Calculated properties

crystal & symmetry & system & theory & result \\
\hline
orthorhombic CoMnSi(100) surface & #62 & 5.6 Å thick film & DFT-PBEsol & density of states within about 0.2 eV of the Fermi level 0.615 states/eV per atom; spin polarisation near the Fermi level -19.86 %; largest spin moment on one atom 3.212 μB \\
AlB2-type MgB2 & #191 & - & PW91 & density of states within about 0.2 eV of the Fermi level 0.229 states/eV per atom; mean Fermi velocity 8.437 10⁵ m/s \\
monoclinic Al2CuTi3(001) surface & #10 & 20.4 Å thick film & DFT-PBE & density of states within about 0.2 eV of the Fermi level 0.971 states/eV per atom; spin polarisation near the Fermi level 2.75 %; largest spin moment on one atom 0.617 μB \\
NiSi & Pmmn & (100) surface, 9.0 Å film & DFT-PBE & density of states within about 0.2 eV of the Fermi level 0.392 states/eV per atom \\
orthorhombic Nb2TiCN2 & #44 & - & optB88-vdW & density of states within about 0.2 eV of the Fermi level 0.349 states/eV per atom \\
Hf2CN & P4/mmm & (110) surface, 4.6 Å film & DFT-PBE & density of states within about 0.2 eV of the Fermi level 0.286 states/eV per atom \\
monoclinic Sn2Ni3Sb2(110) surface & #12 & 7.7 Å thick film & DFT-PBE & density of states within about 0.2 eV of the Fermi level 0.601 states/eV per atom \\
tetragonal CrTi2N3(110) surface & #139 & 6.3 Å thick film & DFT (LDA) & density of states within about 0.2 eV of the Fermi level 0.300 states/eV per atom; spin polarisation near the Fermi level -4.54 %; largest spin moment on one atom 2.808 μB \\